DFT results

Formula	Space group	Case	Functional	Density of electronic states g(E) within roughly 0.2 eV on either side of the Fermi level [states/eV per atom]
Ru₃SiGe₄	P3m1, no. 156	-1.5% biaxial strain in the (0001) plane	PBE+SOC	0.726